First-principles data

When missing O atom with 2 F atoms added, near the boundary of amorphous SiO$_2$ on amorphous InGaZnO$_4$ (0.3 Å deep in a-SiO$_2$, measured from interface 1) is calculated with HISS (remark: one site in one model; its depth differs with its charge; the same calculation in HSE06 missed its lab check), the trap energy E$_T$ − E$_V$ for the +1/0 transition, with respect to the a-InGaZnO$_4$ valence band is 1.20 eV. When H-decorated Al vacancy near the interface of amorphous Al$_2$O$_3$ on amorphous InGaZnO$_4$ (1.8 Å deep in a-Al$_2$O$_3$, measured from interface 1) is calculated with r²SCAN (remark: one site in one model; the glass itself may hold the carrier; the passivant doesn't stay bonded at the defect; its depth differs with its charge; the same calculation in HSE06 missed its lab check), the trap energy E$_T$ − E$_V$ for the 0/-2 transition, with respect to the a-InGaZnO$_4$ valence band is 0.40 eV.